Computed values

At the r2SCANh level, UV2O6 (space group P-31m, no. 162) shows a volumetric mass density of 7.06 g cm⁻³ and a ΔE vs. competing phases of 6 meV/atom.
At the r2SCAN level, MnGaSn (space group I4/mmm, no. 139) (remark: the magnetic order is undecided) shows a magnetization M of 0.00 μB per atom.
At the r2SCANh level, wurtz-stannite AgCd2GaS4 shows an E_form of -0.76 eV/atom.
At the r2SCAN+rVV10 level, ordered Bi2Te2.5S0.5 (space group C2/m, no. 12) shows a volumetric mass density of 7.45 g cm⁻³, a ΔE vs. competing phases of 14 meV/atom and an E_coh of 2.87 eV/atom.
At the HSE06 level, Ca3Mo2O7 (space group Cmc21, no. 36) shows a calculated minimum direct energy gap of 1.64 eV.
According to r2SCAN+rVV10, the (100) surface plane of Cd2ZnS3 (space group Imm2, no. 44) has a surface energy of 0.59 J m⁻².
At the r2SCAN level, Nb3N2 (space group C2/m, no. 12) shows a volumetric mass density of 8.21 g cm⁻³, a ΔE vs. competing phases of 148 meV/atom, an E_coh of 6.79 eV/atom and a D(EF) of 0.48 per eV per atom.
According to r2SCAN+rVV10, SrAu2 (space group Imma, no. 74) has a shear elastic modulus of 23 GPa and a Young's modulus E of 62 GPa.
At the G0W0 from r2SCAN level, Na3CuO2 (space group Ibam, no. 72) (start: r²SCAN) shows a smallest direct energy gap from single-shot GW with r²SCAN orbitals and eigenvalues of 3.02 eV and a lowest direct bandgap relative to the fundamental bandgap (one-shot GW from r2SCAN) of 0.12 eV.
At the HSE06 level, Mg4Sb2O9 (space group P-3c1, no. 165) shows a calculated minimum direct energy gap of 4.85 eV.
According to HSE06, PdAs2O6 (space group P-31m, no. 162) has a magnetization M of 0.00 μB per atom.
According to HSE06, InAsS (space group Pnma, no. 62) has a calculated electronic band gap of 1.57 eV.
According to a fit to the RPA's screening (on r2SCAN's bands), ZnHfO3 (space group R-3c, no. 167) has a reciprocal screening length of 1.46 Å⁻¹.
According to RPBE, the (110) surface plane of rutile-type RhO2 has a ΔE_H (RPBE) of -1.68 eV.
According to r2SCAN, AuSi15C16 (space group I-43m, no. 217) has a calculated electronic band gap of 0.48 eV.
At the the study of a defect (r2SCAN, against HSE06's band edges) level, the oxygen self-interstitial (O_i) in Zn2SiO4 (space group Pbca, no. 61) shows an E_f(defect) at EF = (EV + EC)/2 for the most favorable chemical potentials of 2.95 eV and a ΔEf of the interstitial (EF at mid-gap, μ of the pure element) of 1.85 eV.
At the r2SCAN level, the (-132) surface plane of CaMg8Hg3S12 (space group P1, no. 1) shows a surface energy of 0.54 J m⁻².
At the r2SCAN level, Li2CuAlO4 (space group P2/m, no. 10) shows a magnetization M of 0.00 μB per atom.
At the r2SCAN level, the (100) surface of perovskite SrHfS3 (space group Pnma) shows a surface energy of 0.65 J m⁻².
According to r2SCAN+rVV10, HgAlSbTe (space group R3m) has a volumetric mass density of 6.26 g cm⁻³, a ΔE vs. competing phases of 42 meV/atom and an E_coh of 2.66 eV/atom.
At the r2SCAN level, Sc5Ga2Te2 (space group Cmce) shows a maximum local magnetic moment of 0.49 Bohr magnetons, a saturation magnetisation μ_0M_s of 0.17 T, an absolute spin polarisation at the Fermi level of 83 % and an energy of the lowest non-ferromagnetic order relative to the ferromagnetic state of 14.4 meV per magnetic atom.
At the r2SCAN level, the (100) surface plane of CsBe4(BO3)3 (space group Pnma, no. 62) shows a surface energy of 0.74 J m⁻².
As measured, CsGdZnTe3 (Cmcm) has a band gap of 2.12 eV (orthorhombic, approximate). According to HSE06, CsGdZnTe3 (space group Cmcm, no. 63) has a calculated minimum direct energy gap of 2.19 eV.
According to the study of adsorption in HSE06 (starting from r2SCAN's structures), the (130) surface plane of Pd3Ge2 (space group Cmcm, no. 63) has an E_ads(H) from HSE06 of -0.18 eV, an E_ads(S) from HSE06 of -0.298 eV and an E_ads(H) − E_ads(S) (HSE06) of 0.12 eV.
According to the study of a defect in HSE06 (with r2SCAN+rVV10's lattice and size correction), Sb vacancy in SbAsSe3 (space group Pnma) has a HSE06 donor charge transition level below the conduction band minimum of 0.52 eV, a defect acceptor charge transition level (CTL) relative to EV from the HSE06 hybrid functional of 0.47 eV and a deepest defect transition level measured from the nearer of the VBM and CBM (HSE06) of 0.47 eV.
According to PBEsol, the (21-30) surface plane of NdVGe3 (space group P63/mmc, no. 194) has a surface energy of 1.20 J m⁻².
At the r2SCAN level, Bi3Ge6MoO18 (space group P3) (remark: the magnetic order is undecided) shows a maximum local magnetic moment of 1.56 Bohr magnetons, a saturation magnetisation μ_0M_s of 0.09 T and an energy of the lowest non-ferromagnetic order relative to the ferromagnetic state of 0.0 meV per magnetic atom.
At the r2SCAN+rVV10 level, MgCd2ZnTe4 (space group I-4, no. 82) shows an atomic volume of 32.5 Å³ per atom.
At the r2SCAN level, the (001) surface plane of LaPd3Si2 (space group C2/m, no. 12) shows a surface energy of 1.39 J m⁻².
At the r2SCAN level, Ca2MnPd7P3 (space group I-4m2, no. 119) shows a volumetric mass density of 7.39 g cm⁻³, a ΔE vs. competing phases of -15 meV/atom, an E_coh of 4.40 eV/atom and a D(EF) of 0.33 per eV per atom.
According to r2SCAN, Ba7Sr8BiO2(O2)15 (space group P1, no. 1) (remark: the magnetic order is undecided) has a magnetization M of 0.02 μB per atom.
At the r2SCAN+rVV10 level, ScTaN2 (space group P63/mmc, no. 194) shows a volumetric mass density of 9.89 g cm⁻³, a ΔE vs. competing phases of -83 meV/atom, an E_coh of 7.46 eV/atom and a D(EF) of 0.01 per eV per atom.